Computed values

DFT-PBE gives In4SbAsP2 (P-42m) an ω_max(Γ) of the simulation cell of 277.6 1/cm and an energy of mixing ΔE_mix (reference states: In4AsP3 and In4Sb3As, both in space group P-43m) of 27.97 meV per atom. DFT-PBE predicts that BaSrZrRuO6 (F-43m) (remark: doubtful: it includes the strain energy of another functional's geometry) has an energy of mixing ΔE_mix (reference states: Sr2ZrRuO6 and Ba2ZrRuO6, both in space group I4/m) of 7.619 meV per atom. DFT (LDA) gives the (001) GeSiO4 surface (P21/c) (4.7-Å-thick slab) a valence band maximum below the vacuum level of 8.42 eV. vdW-DF-C09 predicts that the (100) Cs2FI surface (P4/mbm) (13.1-Å-thick slab) has an E_surf of 0.27 J/m^2. DFT-PBEsol predicts that ScGaAl2O6 (R3) has a calculated largest Eg near the Fermi energy of 4.125 eV and a calculated electronic gap between occupied and empty levels of 4.125 eV. rSCAN predicts that neutral interstitial sulfur (S_i) in TiS2 (I41/amd) (S-rich case, periodic cell with 24 atoms) (remark: doubtful: it includes the strain energy of another functional's geometry) has an energy of formation of 1.88 eV. DFT-PBEsol gives NbAsP (Cm) a cell volume per atom of 16.7 Å^3/atom. DFT-PBEsol gives substitutional magnesium on the indium site (Mg_In) in ScInN2 (R-3m) (biaxially strained by -2% in the (0001) plane ({111} in cubic notation), substituted fraction 1/7) an a-axis lattice constant of 3.187 Å, a cell length c of 15.68 Å, an average of the 6 shortest interatomic distances from the doping site of 2.276 Å and a relative change in mean atomic volume of -0.442 %.